First-principles data

When the gas-phase reaction MoI3 → MoI2 + I is calculated with rev-vdW-DF2//PBE0-D3(BJ) (remark: not checked against measurements), the molar reaction enthalpy at 298 K is 277.2 kJ mol⁻¹.
When the isolated neutral Pd–Bi diatomic system (lowest electronic state obtained, classical binary collision, repulsive part of the potential only, energy in the centre-of-mass frame) is calculated with scalar-relativistic LDA (remark: not checked against measurements), the cross section for momentum transfer at an energy of 100 eV is 5.71 Å², the cross section for momentum transfer at an energy of 300 eV is 3.80 Å², the cross section for momentum transfer at an energy of 1000 eV is 2.19 Å² and the cross section for momentum transfer at an energy of 3000 eV is 1.23 Å².
When Ru(Me-amd) adsorbed on Ru(0001) (Me-amd: N,N'-dimethylacetamidinate) is calculated with r²SCAN+rVV10//rev-vdW-DF2 (remark: the same calculation in rev-vdW-DF2 missed its lab check), the formation energy referenced to solid Ru and gas-phase CH$_4$, NH$_3$ and H$_2$ is 4.46 eV.
We ran DFT-LDA on polar orthorhombic (Pca21) ZrO2 with Y on 3.12% of the cation sites and Nb on 3.12% of the cation sites (stress-free, one quasi-random Zr30YNbO64 cell, uniform polarization reversal through the tetragonal structure) (remark: the same calculation in r2SCAN+rVV10 missed its lab check; real films switch at far lower fields) and found that its intrinsic coercive field from max. dE/dP along the path, forward switching is 10.3 MV/cm and its homogeneous-switching coercive field from the path's steepest slope, backward is 10.5 MV/cm.
We ran PBE0-D3(BJ)//ωB97X-D3(BJ) on the MoS$_2$⁺ + S + 2e⁻ channel in electron ionization of gaseous MoS$_3$ (remark: not checked against measurements; the double hybrid and the other functionals disagree) and found that its thermochemical threshold at 0 K is 12.29 eV.
When a Ga atom (bonded to 4 O; 3.84 Å from the defect) at an O vacancy holding one H (charge -1; as H on metal; the missing O was bonded to 4 In; nearest metals In at 2.0 Å, In at 2.1 Å, In at 2.2 Å, In at 2.8 Å and Ga at 3.3 Å) in amorphous In-Ga oxide (In:Ga = 1:2) is calculated with HSE06 on r²SCAN geometries (remark: such values missed their lab check; a learned potential made the glass; metals trap two of the electrons, and in HSE06 such forms are almost never as stable as charge +1), the nuclear quadrupole coupling constant C_Q of ⁷¹Ga is 18.7 MHz.
We ran ωB97M-V//ωB97X-D3(BJ) on the gas-phase addition MoO2I2 + H2O → MoO(OH)2I2 (remark: not checked against measurements) and found that its ΔH of reaction at 298 K is -0.2 kJ mol⁻¹, its Gibbs free energy of reaction at 100 °C and 1 bar is 55.1 kJ mol⁻¹, its Gibbs free energy of reaction at 200 °C and 1 bar is 69.8 kJ mol⁻¹, its Gibbs free energy of reaction at 300 °C and 1 bar is 84.1 kJ mol⁻¹ and its Gibbs free energy of reaction at 400 °C and 1 bar is 98.3 kJ mol⁻¹.
We ran r²SCAN-D4//ωB97X-D3(BJ) on the gas-phase dissociative ionization e⁻ + MoCl5(OH) → MoCl5 + OH⁺ + 2 e⁻ (remark: not checked against measurements) and found that its thermochemical threshold at 0 K is 15.22 eV.
We ran CCSD(T)//PBE0-D3(BJ) on the gas-phase reaction SeCl(hmds) → SeCl + hmds (hmds: bis(trimethylsilyl)amido) (remark: not checked against measurements) and found that its bond dissociation enthalpy at 298 K is 284.2 kJ mol⁻¹.
We ran DD-PBE0 on r²SCAN geometries on an extra Li atom in amorphous Si4O5N2 (Fermi level at mid-gap) (remark: not checked against measurements; a learned potential made the glass) and found that its stable charge state q is 1 e.
When gaseous nPrNH2 (name: propylamine) is calculated with binary-encounter-Bethe (BEB) theory on Hartree-Fock orbitals with an ωB97M-V threshold (remark: not checked against measurements), the total electron-impact ionization cross section at 10 eV is 0.0801 Å², the total electron-impact ionization cross section at 12 eV is 0.340 Å², the total electron-impact ionization cross section at 15 eV is 1.09 Å², the total electron-impact ionization cross section at 20 eV is 3.32 Å², the total electron-impact ionization cross section at 30 eV is 6.85 Å² and the total electron-impact ionization cross section at 50 eV is 9.94 Å².
We ran scalar-relativistic r²SCAN on the isolated neutral In–Pb diatomic system (lowest-energy state found, ratio of the interatomic potential to the unscreened nuclear repulsion) (remark: not checked against measurements; lacks spin-orbit coupling, which matters here) and found that its interatomic screening function at 2 Å separation is 0.000128, its interatomic screening function at 2.2 Å separation is 2.09e-05, its interatomic screening function at 2.4 Å separation is -4.63e-05 and its interatomic screening function at 2.6 Å separation is -8.26e-05.
We ran ωB97M-V//r²SCAN+rVV10 on the reaction H2(g) + Cl* → H* + HCl(g) (exchange with a surface group; the two bonds swap partners) at a surface Si atom on Cl-terminated Si(001)-(2×1) under +1.5% biaxial strain (lateral cell area of 2.44 nm²) (remark: not checked against measurements) and found that its adsorption energy before reaction (negative if bound) is -0.04 eV, its reaction energy from separated reactants to separated products is 0.73 eV, its ΔE$_{rxn}$ from the separated reactants to the adsorbed products, prior to desorption is 0.60 eV and its energy required to desorb the gaseous product is 0.13 eV.
We ran ωB97M-V//r²SCAN+rVV10 on the reaction C4H11O3Si* + H* → Si(nBu)(OH)3 at a full inhibitor layer of butyltrihydroxysilane (bound by Si(nBu)(OH)3 + H* → SiC4H11O2* + H2O; 2.8 per nm²) on amorphous SiO$_2$ surface bearing 4.1 OH groups per nm² (slab cell with a surface area of 1.45 nm²) (remark: r2SCAN+rVV10 missed its lab check on layers' densities and losses; a higher saddle may lie on the way; one patch of a glass that a learned potential made; the saddle covers only part of the step; the slab has a lower form) and found that its activation energy barrier is 1.78 eV.
When intact Ga–O bond near the amorphous Al$_2$O$_3$/amorphous In$_3$GaZn$_2$O$_8$ interface (0.4 Å into the amorphous Al2O3 from interface 1, total charge 0, reaction: Ga-O + H2O → Ga-OH + H-O) is calculated with r²SCAN+rVV10 + transition-state theory with a kT/h prefactor (remark: one path at one site in one model; may include a change elsewhere in the stack; not checked against measurements), the log₁₀ of the forward reaction rate (s⁻¹) including zero-point energy at 125 °C is 2.5 and the log₁₀ of the forward reaction rate (s⁻¹) including zero-point energy at 400 °C is 7.0.
When gaseous i-C3F7I (name: heptafluoro-2-iodopropane) is calculated with ωB97X-D3(BJ), the energy of zero-point vibrations is 1.071 eV.
When the bcc W Σ9 (114)[1$\bar{1}$0] symmetrical tilt grain boundary containing C (number of solute atoms per unit GB area = 1.17 nm⁻²) is calculated with DFT (PBEsol) (remark: the same calculation in r2SCAN missed its lab check), the energy change on moving the solute from its most stable bulk W site to the most stable segregation site (negative if bound) is -3.19 eV.
We ran HSE06 on r²SCAN geometries on an O atom (bonded to 2 In and 2 Zn at 1.90 to 2.19 Å) in amorphous In-Ga-Zn oxide (In:Ga:Zn = 5:1:3) (defect-free, quenched sample 1) (remark: such values missed their lab check; a learned potential made the glass) and found that its ¹⁷O quadrupole coupling constant (C_Q) is 1.48 MHz.
When the etch step *NH + HBr(g) → Br (held as an anion, near the surface but with no covalent bond to it) + *NH-H (HBr splitting its H-Br bond) on GaN(10-10), with one OH on each top Ga and one H on each top N (0.99 nm² cell) is calculated with RPBE//r²SCAN+rVV10 (remark: not checked against measurements; other bonds change too), the product energy relative to the separated reactants is -0.36 eV.
We ran PW6B95-D3(BJ)//ωB97X-D3(BJ) on the product complex of the gas-phase protolysis Ir(CH2CHCH2)(CO)3 + N2H4 → Ir(NH2NH)(CO)3 + CH3CHCH2 (singlet) (remark: not checked against measurements) and found that its enthalpy change from the free reactants at 298 K is 5.1 kJ mol⁻¹.
We ran r²SCAN+rVV10 on the 180° domain wall on (100) in polar orthorhombic (Pca21) ZrO$_2$ (tetragonal mode not reversed, polar layers unshifted, strain ⊥ P: -1.5% along a, 0% along b) and found that its d$_{mean}$(Zr) inside a domain is 2.153 Å, its mean Zr bond length at the domain wall is 2.150 Å and its avg. Zr bond length, DW migration TS is 2.158 Å.
We ran r²SCAN+rVV10 on a C dangling bond (backed by three Si) near the interface of nitrided SiO2 on the polar faces of 4H-SiC (0.9 Å into the 4H-SiC from interface 2, the C face, (000-1), of 4H-SiC against nitrided SiO2, total charge 0, reaction: C• + H2 → C-H + H) (remark: one path at one site in one model; the same calculation in HSE06 missed its lab check) and found that its barrier for the forward reaction is 0.12 eV, its reverse activation energy is 0.08 eV and its ΔE = E$_{final}$ − E$_{initial}$ is 0.04 eV.
We ran r²SCAN ΔSCF on r²SCAN+rVV10 geometries on an O atom (in C2H6AlO3; bonded to C and O; accepting an H bond from O) of the adsorbed product of the step O-AlMe2* + O3 → O-AlMe(OOOMe)* (earlier: AlMe3 monomer binds at O-H and loses Me as CH4) on hydroxylated alpha-phase Al$_2$O$_3$ (0001) with 15.3 × 10¹⁴ bridging OH groups per cm² (adsorbed at a surface density of 0.73 × 10¹⁴ per cm²) (remark: its lab check passed, but had no case like this; the product may have lower forms) and found that its initial-state contribution to the substrate-referenced oxygen 1s binding-energy shift is 3.22 eV.
We ran CCSD(T)//ωB97X-D3(BJ) on gaseous AlH(OH)2 (name: hydridodihydroxoaluminium) (remark: not checked against measurements) and found that its ionisation energy (vertical) is 12.02 eV.